| Crystal | Symmetry | System | Theory | Remark | Result |
|---|---|---|---|---|---|
| NiGaSn₂O₆ (nickel gallium tin oxide) | No. 146 | - | optB86b-vdW+SOC | - | N(E) within ~0.4 eV of EF 0.260 states/eV per atom; largest local magnetic moment (spin contribution) 1.323 μB; largest magnitude of the atomic orbital moment μL 0.143 μB |
| MgCd₄S₅ (magnesium cadmium sulfide) | No. 160 | - | MACE-MPA-0 (machine-learned potential) | - | atomic volume 25.7 Å³ per atom |
| Al₄Te₃S | No. 221 | - | GGA-PBEsol | - | compression modulus 63 GPa |
| FeRh₂Pt intermetallic | No. 119 | (100) facet, thickness t = 7.6 Å | LDA | - | work function φ 5.32 eV |
| CaCu₈As₄ (calcium copper arsenide) | No. 87 | (101) facet, thickness t = 7.1 Å | optPBE-vdW | - | work function φ 4.80 eV |
| CaH4SeO6 | C2/c | neutral O vacancy (next to 2 H), 24-atom cell, from the pure elements | GAM | - | formation enthalpy 3.27 eV |
| Ca₅Pd₂ intermetallic | No. 2 | Ta at the Ca position (4-fold site), 1 of 20 replaced | optB88-vdW | doubtful: it includes the strain energy of another functional's geometry | substitutional energy 2.40 eV |
| Mg₅In intermetallic | No. 38 | (100) facet, thickness t = 9.7 Å | r²SCAN | - | computed band gap 0.00 eV |
| CaMg₅Ag₂ intermetallic | No. 71 | (100) facet, thickness t = 9.0 Å | AM05 | - | work function φ 2.61 eV |
| Lu₂Rh₅B₄ (lutetium rhodium boride) | No. 69 | - | PET-OMAD-S (machine-learned potential) | - | compression modulus 184 GPa |
| (100)-oriented BaPtAuBiSb surface | No. 11 | thickness t = 9.8 Å | MACE-MPA-0 (machine-learned potential) | - | surface energy γ 0.51 J m⁻² |
| lithium disulfide | No. 69 | - | optB88-vdW | - | conduction-band effective mass 0.56 mₑ |
| Mg₅GaSn intermetallic | No. 123 | neutral Ga-on-Sn antisite defect, 28-atom simulation cell | r²SCAN | - | N(E) within ~0.4 eV of EF 0.269 states/eV per atom |
| HfSn₂S₆ (hafnium tin sulfide) | No. 12 | - | rev-vdW-DF2 | - | formation energy -0.88 eV per atom |
| tantalum pentoxide | No. 65 | Re at the Ta position, 1 of 8 replaced | GGA-PBEsol | doubtful | substitutional energy 5.36 eV |
| Ni₃PtSi₄Ge₄ | No. 139 | - | r²SCAN | - | density ρ 7.178 g/cm3; mean nearest-neighbour distance 2.388 angstrom; length of lattice vector a 5.619 angstrom; c-axis length 22.69 angstrom; mean nearest-neighbour (NN) distance of nickel for a coordination number of 8 2.415 angstrom; mean nearest-neighbour (NN) distance of platinum for a coordination number of 8 2.533 angstrom |
| TiNb₂Mo₄Al intermetallic | No. 166 | neutral Al-on-Nb antisite defect, 32-atom simulation cell | r²SCAN | - | average outward relaxation of the first-neighbor shell around the defect -0.013 angstrom; max. displacement of host atoms 0.267 angstrom |
| In₂Ga₂PAs₃ | No. 38 | Pb at the In position, 1 of 8 replaced | r²SCAN | doubtful | substitutional energy 1.56 eV |
| CaYPd₆ intermetallic | No. 123 | neutral Y vacancy, pure-element reservoirs, 32-atom supercell | r²SCAN | - | formation enthalpy 5.27 eV |
| SrRh₂Al₂ intermetallic | No. 129 | - | GGA-PBEsol | - | formation energy -0.70 eV per atom |
| Cd₂Hg₃S₂Se₃ | No. 8 | - | HSE | doubtful: it includes the strain energy of another functional's geometry | excess enthalpy over a mechanical mixture of Cm Cd₅S₂Se₃ and Cm Hg₅S₂Se₃ 2.360 meV per atom |
| CoCu₂ intermetallic | No. 10 | (001) facet, thickness t = 12.3 Å | PET-OMat-S (machine-learned potential) | - | surface energy γ 1.85 J m⁻² |
| Mg₃Y₃PtPd₂ intermetallic | No. 189 | - | HSE | doubtful: it includes the strain energy of another functional's geometry | formation energy -0.87 eV per atom |
| CoAuSn₄ intermetallic | No. 166 | - | r²SCAN | - | atomic volume 22.1 Å³ per atom |